{"formula": "HfMoSi", "sg": "Pnma", "case": "(210) surface", "xc": "PET-MAD", "adsorption energy of intact NH3 from a machine-learned potential, with geometries optimized by the same potential [eV]": -1.38}
{"formula": "CsCl-type PdLi (310) surface", "sg": "#221", "xc": "r2SCAN", "workfunction [eV]": 3.58}
{"formula": "Ti3Ba3O8", "sg": "#65", "xc": "r2SCAN", "cell volume per atom [Å³/atom]": 13.7}
{"formula": "strontium indate (SrIn2O4)", "sg": "#182", "xc": "r2SCAN", "heat of formation [eV/atom]": -1.87}
{"formula": "Tb5GeTe5", "sg": "C2/m", "case": "(010) surface", "xc": "RPBE", "E_ads of OH (RPBE) [eV]": -1.13, "E_ads of OOH (RPBE) [eV]": 2.31, "DFT-RPBE adsorption energy of OH relative to that of OOH [eV]": -3.442}
{"formula": "yttrium ruthenate pyrochlore", "xc": "r²SCAN+U", "heat of formation [eV/atom]": -2.46}
{"formula": "chalcopyrite CuBSe2", "xc": "a calculation of effective masses (r²SCAN on HSE06's structure, without spin-orbit coupling)", "absolute VBM offset between spin channels [eV]": 0.00}
{"formula": "Al53ScN54", "sg": "#146", "xc": "HSE06", "calculated VBM–CBM gap [eV]": 5.57}
{"formula": "Al2Ta3Si4 (13-1) surface", "sg": "#5", "xc": "r2SCAN", "surface formation energy [J/m^2]": 2.08}
{"formula": "AlCoFe6", "sg": "#166", "xc": "r2SCAN", "incompressibility [GPa]": 174}
{"formula": "CuLiO", "sg": "#139", "xc": "r2SCAN", "remark": "no self-trapped carrier was found", "hole self-trapping energy [eV]": 0.00}
{"formula": "Al2CuLiS4", "sg": "#82", "xc": "r2SCAN", "clamped-ion permittivity ε_∞ computed with the r2SCAN functional": 4.97}
{"formula": "Hf3ScSi4 (012) surface", "sg": "#6", "xc": "RPBE", "remark": "on the ScHfSi2 side of (012), next to Hf, Sc and Si, at a higher saddle than the lowest, with the bond at 1.89 Å", "RPBE energy of the N2 dissociation transition state relative to the gas-phase molecule and clean surface [eV]": 0.876}
{"formula": "Zn16Pr2Li (0001) surface", "sg": "#160", "xc": "r2SCAN", "surface formation energy [J/m^2]": 1.07}
{"formula": "TiNi2Te3", "sg": "#11", "xc": "r²SCAN+rVV10", "shear elastic modulus [GPa]": 17, "modulus of elasticity [GPa]": 45}
{"formula": "MoRu7", "sg": "P-6m2", "case": "interstitial Li", "xc": "r2SCAN", "E_bind (single Li interstitial) [eV]": -4.09, "insertion voltage for a single Li atom [V]": -4.09, "lattice volume expansion due to a single lithium interstitial [Å³]": 9.7, "Δμ_tot of the cell upon incorporation of a single Li atom [μB]": 0.00}